## hexagonal B1 Ga1 N1 P1 (P-6m2)
r2SCAN+rVV10 results
me*: 0.25 m_e

## orthorhombic Ge1 O4 Sn1 (Cmmm), +1.5% uniaxial strain along [100]
TPSS results
calculated minimum direct energy gap: 0.700 eV